Calculated properties

SevenNet-0+D3(BJ) (machine-learned potential) run on CaSnSeO6 (P312, trigonal) finished: formation energy = -1.67 eV/atom